Simulation summary

## AlN(0001) surface with three F atoms per four surface Al atoms, surface Al atom (bonded to 3 N, and to Cl of the adsorbate; 1.8 Å below the adsorbate-free surface's top heavy atom; one of 2 alike) beside intact adsorbed BCl3, coverage 1.00 per nm²
r²SCAN+rVV10 results
remark: the slab has an unscreened polarization field; a bond of the surface opens
distance from Al to its nearest bonded N neighbour: 1.85 Å
max. Al-N bond distance: 1.87 Å
length of the Al-Cl bond to the adsorbed species: 2.30 Å